formula; symmetry; method; largest local magnetic moment (spin contribution) [Bohr magnetons]
BaVS3; Cmc21, #36; HSEsol; 1.077